optB88-vdW//rev-vdW-DF2 gives Co(acac)2 adsorbed on Co/Si-terminated CoSi(100) precovered with 14.1 Si per nm² (1.56 nm² cell, acac: acetylacetonate) (remark: the same calculation in rev-vdW-DF2 missed its lab check on clean surfaces; the surface itself rearranges; an adsorbed state may be short-lived) an energy of adsorption (negative = exothermic) of -2.49 eV and an adsorption energy penalty vs. the clean surface (positive = weaker binding) of 0.54 eV.
DD-PBE0 on HSE06 geometries gives a C atom occupying an Al lattice site paired with a Ca atom occupying an Al lattice site in corundum (alumina) (charge +1, spin 1/2, about C1 symmetry, nucleus: Al with 6 O at 1.83 to 1.97 Å, 1.83 Å from the atom with the most spin) (remark: a lower, rearranged state exists; the isotropic part lacks core polarization) a ²⁷Al isotropic hyperfine coupling constant of -28.2 MHz and a ²⁷Al dipolar hyperfine coupling b (A_∥ = a_iso + 2b) of 1.00 MHz.
r2SCAN+rVV10 predicts that HBr adsorbed on the clean β-Si3N4(10-10) surface (coverage 0.76 per nm², reacted: split into Br (on Si) and H (on N), 1 Br-H bond opened) (remark: not checked against measurements; other products may be lower) has a reactive chemisorption energy, gas-phase reference (negative = exothermic) of -4.21 eV.
r2SCAN on PBEsol geometries gives random substitution of aluminum by rhodium in scandium trialuminide (#221) (Al-site fraction 16%, overall site fraction 12.0/100) a Fermi-level DOS per atom of 0.42 states/(eV atom).